Simulation summary

Cd2SSe in Pm was studied in PET-MAD-S 1.6 (machine-learned potential), where its volume equals 27 A^3/atom.
Within WC, indium aluminum oxide (InAl3O6) in No. 8 (under biaxial strain of -2.25% in the (100) plane) is found to have a directional harmonic mean hole mass ⟨1/mh*⟩⁻¹ of 3.073 m_0.
the La-Ni-Pb compound LaNi3Pb2 in No. 191 was studied in PET-OMat-S (machine-learned potential), where its volume equals 20 A^3/atom.
A sheet of As3In2GaSe6Te3 (on the lattice of Sb3In2GaSe6Te3) was studied in PBEsol, where its avg. NN distance rNN equals 2.705 Å, its vertical distance between the top and bottom atoms equals 6.204 Å and its average distance from the As site to its 6 nearest neighbors equals 2.808 Å.
molybdenum niobium sulfide (Mo3NbS8) in No. 187 was studied in r2SCAN+rVV10, where its theoretical bandgap energy equals 0.0 eV.
Within SCAN, Pb2SnSe3 in Pmmm (at 4.5 GPa) is found to have a density of states N(E) averaged over approximately EF ± 0.4 eV of 0.351 states/eV per atom.
Within GFN1-xTB (tight binding), GeSi6Sn5 in No. 156 (under biaxial strain of -3% in the (0001) plane) is found to have a strain energy per atom of 15.91 meV atom⁻¹ and an average of the two in-plane principal stresses (tension taken as positive) of -3.188 GPa.
hafnium tantalum niobium carbide (Hf6TaNbC8) in No. 12 (under biaxial strain of -3% in the (001) plane) was studied in rev-vdW-DF2, where its density of states N(E) averaged over approximately EF ± 0.4 eV equals 0.220 states/eV per atom.